BaCu(SeO3)2 in C2/c
functional: PBEsol
dominant hopping parameter t for the frontier d bands: 0.099 eV
energy spread of the frontier d-orbital levels: 0.00 eV
frontier d-band width: 0.45 eV
dimensionality of the strong-hopping network: 1